Simulation summary

Pt4 S1 Se4 Te3 [Cm, #8], neutral vacant selenium site (Va$_\text{Se}$) (site 4 of 4), 24-atom simulation cell by BEEF-vdW -> DOS near E$_F$ (about ±0.4 eV) 0.334 states/eV per atom
Mg14YSc [P4/mmm], neutral Y-on-Sc antisite, 64-atom cell by HSE06 -> DOS near E$_F$ (about ±0.4 eV) 0.414 states/eV per atom
Ag2 Te3 (001) surface [Immm, #71], 9.9 Å thick by PBEsol (remark: doubtful) -> DOS near E$_F$ (about ±0.2 eV) 0.228 states/eV per atom
Al3 Ga1 Pt10 Y2 [Amm2, #38] by r²SCAN -> DOS near E$_F$ (about ±0.4 eV) 0.227 states/eV per atom, formation energy referenced to the I4/mmm phases of YPt$_5$Al$_2$ and YPt$_5$Ga$_2$ 0.548 meV per atom
Al1 Ga1 P1 Sb1 [Pm, #6], substitutional tin on the aluminum site (Sn$_\text{Al}$) (site 1 of 3), 1 in every 12 substituted by MACE-MPA-0 (machine-learned potential) -> energy of substitution 0.84 eV
Mg1 Pd1 Y1 (10-10) surface [P-62m, #189], 12.8 Å thick by r²SCAN -> mean distance to the closest neighbouring atom 2.812 Å, distance between the top and bottom atomic planes of the slab 11.38 Å, smallest interatomic separation 2.703 Å
As1 Bi1 Sr1 (001) surface [Cmcm, #63], 8.7 Å thick by SG4 (remark: doubtful: the cells may differ in a second way, such as a distortion that only some of them made, so their differences needn't come from the stated change) -> DOS near E$_F$ (about ±0.2 eV) 0.441 states/eV per atom
MgPtPd4 [Cmmm], (010) surface, 17.4 Å film by r²SCAN -> E$_{surf}$ 1.66 J/m^2
tristrontium silicate [P4/ncc, #130], substitutional silver on the strontium site (Ag$_\text{Sr}$) (6-fold site), 1 in every 12 substituted by r2SCAN-L -> calculated largest spacing between adjacent energy levels near the Fermi level 3.365 eV, calculated gap between the highest occupied and lowest unoccupied levels 0.075 eV
Al1 Ca2 Rh4 Si3 [C222, #21], substitutional antimony on the silicon site (Sb$_\text{Si}$) (4-fold site), 1 in every 9 substituted by MACE-MPA-0 (machine-learned potential) -> energy of substitution 0.49 eV
Au1 O12 Y7 [C2/c, #15], far configuration by r²SCAN -> M$_{tot}$ per cell 4 μB, highest spin magnetic moment among all atomic sites 0.871 μB
ThTlTe2Br [P21/m], (010) surface, 6.7 Å film by HSE06 -> ionization potential 5.69 eV